Simulation summary

indium monofluoride (InF) [P4/nmm] | r²SCAN+rVV10 | partial DOS of In 5s states at E$_{F}$ per eV and In atom: 0.058 | partial DOS of In 5p states at E$_{F}$ per eV and In atom: 0.070 | partial DOS of F 2p states at E$_{F}$ per eV and F atom: 0.014
Fe5Co3 [I4/mmm] | r²SCAN | partial DOS of Fe 3d states at E$_{F}$ per eV and Fe atom: 0.16 | partial DOS of Co 3d states at E$_{F}$ per eV and Co atom: 0.15
Ni2RhSb [P4/mmm] | r²SCAN | partial DOS of Ni 3d states at E$_{F}$ per eV and Ni atom: 0.68 | partial DOS of Rh 4d states at E$_{F}$ per eV and Rh atom: 0.49 | partial DOS of Sb 5s states at E$_{F}$ per eV and Sb atom: 0.006 | partial DOS of Sb 5p states at E$_{F}$ per eV and Sb atom: 0.15
Sc2Ru3Si5 [Ibam] | r²SCAN | partial DOS of Sc 3d states at E$_{F}$ per eV and Sc atom: 0.16 | partial DOS of Ru 4d states at E$_{F}$ per eV and Ru atom: 0.18 | partial DOS of Si 3p states at E$_{F}$ per eV and Si atom: 0.078
Ba-Ag-Ga-Al compound Ba$_{2}$Ag$_{3}$Ga$_{4}$Al [P-4m2] | r²SCAN | partial DOS of Ba 5d states at E$_{F}$ per eV and Ba atom: 0.61 | partial DOS of Ag 4d states at E$_{F}$ per eV and Ag atom: 0.075 | partial DOS of Ga 4s states at E$_{F}$ per eV and Ga atom: 0.044 | partial DOS of Ga 4p states at E$_{F}$ per eV and Ga atom: 0.68 | partial DOS of Al 3p states at E$_{F}$ per eV and Al atom: 0.23
La2Pd5Sn3 [Ibam] | r²SCAN | partial DOS of La 5d states at E$_{F}$ per eV and La atom: 1.03 | partial DOS of La 4f states at E$_{F}$ per eV and La atom: 0.10 | partial DOS of Pd 4d states at E$_{F}$ per eV and Pd atom: 0.28 | partial DOS of Sn 5s states at E$_{F}$ per eV and Sn atom: 0.052 | partial DOS of Sn 5p states at E$_{F}$ per eV and Sn atom: 0.74
Ti3Mo2Ir [Cmmm] | r²SCAN | partial DOS of Ti 3d states at E$_{F}$ per eV and Ti atom: 0.67 | partial DOS of Mo 4d states at E$_{F}$ per eV and Mo atom: 0.98 | partial DOS of Ir 5d states at E$_{F}$ per eV and Ir atom: 0.21
tantalum tin silicide (Ta$_{5}$Sn$_{2}$Si) [I4/mcm] | r²SCAN | partial DOS of Ta 5d states at E$_{F}$ per eV and Ta atom: 0.55 | partial DOS of Sn 5s states at E$_{F}$ per eV and Sn atom: 0.014 | partial DOS of Sn 5p states at E$_{F}$ per eV and Sn atom: 0.12 | partial DOS of Si 3p states at E$_{F}$ per eV and Si atom: 0.062
La-Ni-Zn compound La$_{3}$Ni$_{6}$Zn$_{5}$ [Immm] | r²SCAN | partial DOS of La 5d states at E$_{F}$ per eV and La atom: 0.80 | partial DOS of La 4f states at E$_{F}$ per eV and La atom: 0.095 | partial DOS of Ni 3d states at E$_{F}$ per eV and Ni atom: 0.53 | partial DOS of Zn 3d states at E$_{F}$ per eV and Zn atom: 0.011
rhodium zinc germanide (Rh$_{3}$Zn$_{2}$Ge) [Cmmm] | r²SCAN | partial DOS of Rh 4d states at E$_{F}$ per eV and Rh atom: 0.35 | partial DOS of Zn 3d states at E$_{F}$ per eV and Zn atom: 0.009 | partial DOS of Ge 4s states at E$_{F}$ per eV and Ge atom: 0.020 | partial DOS of Ge 4p states at E$_{F}$ per eV and Ge atom: 0.11
tin bismuth antimonide (SnBiSb) [P3m1] | r²SCAN+rVV10 | partial DOS of Sn 5s states at E$_{F}$ per eV and Sn atom: 0.067 | partial DOS of Sn 5p states at E$_{F}$ per eV and Sn atom: 0.44 | partial DOS of Bi 6s states at E$_{F}$ per eV and Bi atom: 0.035 | partial DOS of Bi 6p states at E$_{F}$ per eV and Bi atom: 0.57 | partial DOS of Sb 5s states at E$_{F}$ per eV and Sb atom: 0.065 | partial DOS of Sb 5p states at E$_{F}$ per eV and Sb atom: 0.36
SrSbAs [Cm] | r²SCAN+rVV10 | partial DOS of Sr 4d states at E$_{F}$ per eV and Sr atom: 0.12 | partial DOS of Sb 5s states at E$_{F}$ per eV and Sb atom: 0.006 | partial DOS of Sb 5p states at E$_{F}$ per eV and Sb atom: 0.16 | partial DOS of As 4s states at E$_{F}$ per eV and As atom: 0.008 | partial DOS of As 4p states at E$_{F}$ per eV and As atom: 0.16
silver fluoride (Ag$_{5}$F) [Cm] | r²SCAN | partial DOS of Ag 4d states at E$_{F}$ per eV and Ag atom: 0.038 | partial DOS of F 2p states at E$_{F}$ per eV and F atom: 0.091
holmium nickel silicide (Ho$_{3}$Ni$_{6}$Si$_{2}$) [Im-3m] | r²SCAN | partial DOS of Ho 5d states at E$_{F}$ per eV and Ho atom: 0.18 | partial DOS of Ni 3d states at E$_{F}$ per eV and Ni atom: 0.25 | partial DOS of Si 3p states at E$_{F}$ per eV and Si atom: 0.25
silver bismuth telluride (AgBi$_{4}$Te$_{7}$) [P-3m1] | r²SCAN+rVV10 | partial DOS of Ag 4d states at E$_{F}$ per eV and Ag atom: 0.41 | partial DOS of Bi 6s states at E$_{F}$ per eV and Bi atom: 0.12 | partial DOS of Bi 6p states at E$_{F}$ per eV and Bi atom: 0.078 | partial DOS of Te 5s states at E$_{F}$ per eV and Te atom: 0.010 | partial DOS of Te 5p states at E$_{F}$ per eV and Te atom: 0.76
La-Pd-Al compound La$_{2}$PdAl$_{7}$ [P-4m2] | r²SCAN | partial DOS of La 5d states at E$_{F}$ per eV and La atom: 0.54 | partial DOS of La 4f states at E$_{F}$ per eV and La atom: 0.081 | partial DOS of Pd 4d states at E$_{F}$ per eV and Pd atom: 0.17 | partial DOS of Al 3p states at E$_{F}$ per eV and Al atom: 0.21
Ba2Pt3AuSn4 [P-4m2] | r²SCAN | partial DOS of Ba 5d states at E$_{F}$ per eV and Ba atom: 0.54 | partial DOS of Pt 5d states at E$_{F}$ per eV and Pt atom: 0.27 | partial DOS of Au 5d states at E$_{F}$ per eV and Au atom: 0.12 | partial DOS of Sn 5s states at E$_{F}$ per eV and Sn atom: 0.046 | partial DOS of Sn 5p states at E$_{F}$ per eV and Sn atom: 0.55
nickel chromium sulfide (NiCr$_{11}$S$_{16}$) [P-1] | r²SCAN | partial DOS of Ni 3d states at E$_{F}$ per eV and Ni atom: 0.60 | partial DOS of Cr 3d states at E$_{F}$ per eV and Cr atom: 0.30 | partial DOS of S 3p states at E$_{F}$ per eV and S atom: 0.096
copper manganese fluoride (CuMn$_{2}$F$_{9}$) [C2/m] | r²SCAN+U | partial DOS of Cu 3d states at E$_{F}$ per eV and Cu atom: 0.017 | partial DOS of Mn 3d states at E$_{F}$ per eV and Mn atom: 0.026 | partial DOS of F 2p states at E$_{F}$ per eV and F atom: 0.003
scandium molybdenum carbide (Sc$_{3}$MoC$_{4}$) [Immm] | r²SCAN | partial DOS of Sc 3d states at E$_{F}$ per eV and Sc atom: 0.32 | partial DOS of Mo 4d states at E$_{F}$ per eV and Mo atom: 0.69 | partial DOS of C 2p states at E$_{F}$ per eV and C atom: 0.22
Sc-Co-Cu-In compound Sc$_{2}$CoCuIn$_{4}$ [Amm2] | r²SCAN | partial DOS of Sc 3d states at E$_{F}$ per eV and Sc atom: 0.69 | partial DOS of Co 3d states at E$_{F}$ per eV and Co atom: 1.00 | partial DOS of Cu 3d states at E$_{F}$ per eV and Cu atom: 0.064 | partial DOS of In 5s states at E$_{F}$ per eV and In atom: 0.024 | partial DOS of In 5p states at E$_{F}$ per eV and In atom: 0.22
Sr-Mg-Ag compound SrMg$_{2}$Ag [Cmcm] | r²SCAN | partial DOS of Sr 4d states at E$_{F}$ per eV and Sr atom: 0.82 | partial DOS of Ag 4d states at E$_{F}$ per eV and Ag atom: 0.026
calcium manganese germanide (CaMn$_{6}$Ge$_{6}$) [Immm] | r²SCAN | partial DOS of Ca 3d states at E$_{F}$ per eV and Ca atom: 0.26 | partial DOS of Mn 3d states at E$_{F}$ per eV and Mn atom: 0.54 | partial DOS of Ge 4s states at E$_{F}$ per eV and Ge atom: 0.028 | partial DOS of Ge 4p states at E$_{F}$ per eV and Ge atom: 0.22
Cu$_{2}$Bi$_{2}$CeO$_{4}$S$_{2}$ [I4/mmm] | r²SCAN | partial DOS of S 3p states at E$_{F}$ per eV and S atom: 0.63